Calculated properties

With r2SCAN, we obtain for the La–Mg antisite pair in CsCl-type LaMg (charge: 0) a formation energy of a close antisite pair of 1.08 eV.

Calculations on the Sc–Ti antisite pair in Sc2TiRh5B2 (P4/mbm) (charge: 0) with r2SCAN yield a formation energy of a close antisite pair of 0.72 eV.